Q: What does HSE06 give for Ag4AlGa3S8 (space group C2, monoclinic)?
A: The theoretical electronic band gap is 2.48 eV.

Task: estimate the LDA result for ReFe2Si3 (space group Cmmm, orthorhombic).
Answer: theoretical electronic band gap 0.00 eV

Task: estimate the HISS result for Sc2AgGa2 (space group P4/mbm, tetragonal).
Answer: theoretical electronic band gap 0.00 eV

Q: What does HSE06 give for Cu2Zn2F7 (space group C2/m, monoclinic) (cell parameters taken from Ag2Zn2F7)?
A: The theoretical electronic band gap is 0.19 eV.

Task: estimate the vdW-DF3-opt2 result for ScSbSe3 (space group P21/m).
Answer: theoretical electronic band gap 0.63 eV

Task: estimate the HSE06 result for TaRhCu2Ni2 (space group Imm2, orthorhombic).
Answer: theoretical electronic band gap 0.00 eV

Q: What does HSE06 give for Sr2CuPd3P4 (space group P-4m2, tetragonal)?
A: The theoretical electronic band gap is 0.00 eV.

Task: estimate the HSE06 result for Ir3RhCo6 (space group P3m1) (remark: doubtful: the cell isn't fully relaxed).
Answer: theoretical electronic band gap 0.00 eV

Q: What does HSE06+D3 give for ZrTiSnS6 (space group R3, rhombohedral)?
A: The theoretical electronic band gap is 1.30 eV.

Task: estimate the HSE06 result for MoNbSe2Te2 (space group P3m1, trigonal).
Answer: theoretical electronic band gap 0.00 eV

Q: What does r2SCAN+SOC give for Mg4Sn3 (space group Immm, orthorhombic) (at a pressure of 1 GPa)?
A: The theoretical electronic band gap is 0.00 eV.

Task: estimate the PBEsol+DMFT result for Ti2Cu3 (space group Cmcm) (+1.5% shear strain between [001] and [100]).
Answer: theoretical electronic band gap 0.00 eV